First-principles data

According to r2SCAN meta-GGA, LiPoO2Br(001) [P2_1/m] (21.5-Å-thick slab) has an E_vac − E_CBM of 3.90 eV. At the HSE06 hybrid DFT level, Ca5ZnO6(010) [C2/m] (5.0-Å-thick slab) shows an E_vac − E_CBM of 1.46 eV. At the r2SCAN+rVV10 level, ZrGeO4(110) [I4_1/amd] (9.5-Å-thick slab) shows an E_vac − E_CBM of 3.83 eV. According to rVV10, a nanosheet of orthorhombic CuGeO3 (2L) (remark: not the ground state) has an E_vac − E_CBM of 6.21 eV. At the DFT-LDA level, a nanosheet of In2S3 [Cmc2_1] (number of layers: 1) shows an E_vac − E_CBM of 5.10 eV. At the r2SCAN meta-GGA level, Rb2PdCl3I(110) [Amm2] (4.1-Å-thick slab) shows an E_vac − E_CBM of 3.76 eV. At the r2SCAN meta-GGA level, a nanosheet of HMnCl3 [P-1] (number of layers: 1) (remark: not the ground state) shows an E_vac − E_CBM of 3.57 eV. At the r2SCAN meta-GGA level, Ca2SiO4(001) [C2/c] (5.9-Å-thick slab) shows an E_vac − E_CBM of 2.16 eV. According to PBEsol+D3, BaBe2N2(101) [I4/mcm] (9.3-Å-thick slab) has an E_vac − E_CBM of 1.75 eV. At the DFT-LDA level, Ca3STe2(11-20) [P-3m1] (8.6-Å-thick slab) shows an E_vac − E_CBM of 2.95 eV. According to WC, RbCaCl3(100) [P4/mbm] (11.1-Å-thick slab) has an E_vac − E_CBM of 1.62 eV. At the DFT (PBEsol) level, the (101) surface of Ca4InSb [P4/mmm] (4.3 Å film) shows an E_vac − E_CBM of 2.31 eV.